DFT results

- bare TiN(100) slab, reaction MoCl5 → MoCl4* + Cl*, lateral cell area: 1.16 nm²: RPBE//r2SCAN+rVV10 (remark: r2SCAN+rVV10 missed its lab check on barriers) barrier height measured from the adsorbed state 0.88 eV, transition-state energy relative to the separated reactants -2.97 eV
- CH2NH adsorbed on Co(0001): r2SCAN+rVV10//rev-vdW-DF2 (remark: the same calculation in rev-vdW-DF2 missed its lab check on binding energies) harmonic-oscillator adsorption free energy at 10 Pa, 200 °C -0.41 eV, harmonic-oscillator adsorption free energy at 10 Pa, 300 °C -0.14 eV, harmonic-oscillator adsorption free energy at 10 Pa, 400 °C 0.13 eV
- the aqueous conversion of [Cu(NCS)(H2O)3] (distorted tetrahedral, singlet, ligand bound by 1 N) to [Cu(NCS)(H2O)2] (T-shaped, singlet, ligand bound by 1 N), balanced by liquid water; ligand, in any protonation state: thiocyanate: r2SCAN-D4/SMD//B3LYP-D4 with no outer waters (remark: not checked against measurements) standard Gibbs free energy change at 25 °C -7.1 kJ/mol
- Ti₆Si₂B (space group P-62m), r2SCAN lattice parameters and atomic positions: r²SCAN resistivity–mean free path product for transport along a, constant-λ approximation 44.1 ×10⁻¹⁶ Ω m², ρ₀λ product along c (constant mean free path approximation) 7.98 ×10⁻¹⁶ Ω m², constant-mean-free-path ρλ (harmonic mean over the three principal axes) 17.6 ×10⁻¹⁶ Ω m²
- bromine–palladium neutral-atom pair in isolation, lowest-energy state found, zero impact parameter, as a function of c.m. collision energy: scalar-relativistic CCSD(T) (remark: not checked against measurements) distance of closest approach at 1000 eV 0.649 Å
- wurtzite gallium nitride (space group P6₃mc), native nitrogen interstitial (Nᵢ), charge +2, spin 1/2, about C1 symmetry, nucleus: N with 4 Ga at 1.88 to 1.96 Å, 3.69 Å from the atom with the most spin: DD-PBE0 on HSE06 geometries isotropic part of the nitrogen-14 hyperfine tensor 5.38 MHz, dipolar hyperfine coupling T of ¹⁴N (A∥ = A_iso + 2T) 1.46 MHz, ¹⁴N nuclear quadrupole coupling constant 0.59 MHz, Voronoi spin population of the atom 0.026 electrons
- H diffusion along the Σ3(112)[1-10] symmetric tilt GB in fcc Rh: RPBE (remark: the same calculation in r2SCAN missed its lab check) energy penalty for substitutional occupancy by H relative to its most stable state there 1.26 eV, energy difference between interstitial H and the most stable state of H there 0.00 eV
- Ge(001)-(2×1):Cl surface, apart from the reacting sites, reaction SiH2Cl2(g) → SiHCl2* + H* (dissociative adsorption) at the two atoms of one dimer (bare Ge and bare Ge), 2.56 nm² slab cell: r2SCAN+rVV10 new Si-Ge bond length in the product 2.39 Å, new H-Ge bond length in the product 1.53 Å
- electron-induced dipolar dissociation of gaseous CH₂FCl into F⁻ and CH₂Cl⁺: CCSD(T)//ωB97X-D3(BJ) (remark: not checked against measurements) thermodynamic energy threshold E_thr at 0 K 10.02 eV
- amorphous Al₂O₃ surface with 7.2 OH groups per nm² after Ru(tmm)(CO)₃ reacts with O-H* to form O-Ru(CO)₃(tmm·H)*, reaction Ru(CO)3(tmm·H)* + H2 → Ru(CO)2(tmm·H)(H2)* + CO, lateral cell area: 1.11 nm²: ωB97M-V//r2SCAN+rVV10 (remark: not checked against measurements; a higher saddle may lie on the way; a lower path may exist; one patch of a glass that a learned potential made; the ligand could probably leave far faster unaided; the precursor's own reaction is doubtful; the saddle covers only part of the step; the saddle may be that of another motion; the slab has a lower form) barrier height measured from the adsorbed state 1.26 eV, transition-state energy relative to the separated reactants 1.13 eV
- gaseous RhCp(NCMe), name: (acetonitrile)(cyclopentadienyl)rhodium: ωB97X-D3(BJ) shortest Rh–C bond length (central atom to ligand) 2.216 Å, longest Rh–C distance from the central atom to a ligand 2.327 Å, rhodium–nitrogen distance 2.055 Å, Cp(centroid)–Rh–N 145 deg
- gas-phase reaction AlPhCl2 → AlCl2 + Ph: ωB97M(2)//PBE0-D3(BJ) (remark: not checked against measurements) BDE_298 399.5 kJ/mol